Simulation summary

With evGW0@PBEsol, we obtain for PRbSn (R3m, no. 160) (constrained to the KSnP lattice) a calculated band gap of 1.3 eV.
With PBEsol, we obtain for Ca2CuO2Br (R-3m) a shear modulus (Hill average) of 24.91 GPa, a Young's modulus (Hill average) of 66.03 GPa, an elastic constant C11 of 102.6 GPa, an elastic constant C12 of 49.58 GPa and an elastic constant C13 of 38.02 GPa.
Calculations on AgSnY<sub>2</sub> (Fm-3m, no. 225) with r2SCAN yield an elastic constant C44 of 41.05 GPa, a Poisson's ratio (Hill average) of 0.328, a longitudinal speed of sound in a polycrystal of 4.032 km/s, a transverse speed of sound in a polycrystal of 2.039 km/s and an elastic Debye temperature of 232.3 K.
Calculations on Br<sub>2</sub>CdI<sub>2</sub>Pb (C2/m, no. 12) (under +2.25% shear between [010] and [001]) with LDA (remark: without LO-TO splitting) yield a top optical phonon of 142 cm⁻¹.